- interstitial N at the coincidence interface of NiAl(110) with N-terminated wurtzite AlN(000-1), 0.93 nm² of interface per solute atom, surface cell ratio 8:11, relative rotation 12.4°, residual AlN strain 3.7% / -2.7%: DFT (r2SCAN) (remark: not checked against measurements; an idealized interface, with no sites tried inside the AlN; on the faces it's nearly two separate defects; the conductor would break within itself first; includes a transfer of charge that parted faces wouldn't have) free-surface segregation energy from an interstitial site in bulk NiAl (negative if bound), solute on the AlN fracture surface -1.54 eV